Simulation summary

According to DFT (r2SCAN), WBe2C2 (P-3m1) has a calculated electronic band gap of 0.0 eV.
According to hybrid DFT (HSE06), Ba2TbVO6 (Fm-3m) (remark: 4f levels left out) has a calculated electronic band gap of 2.8 eV.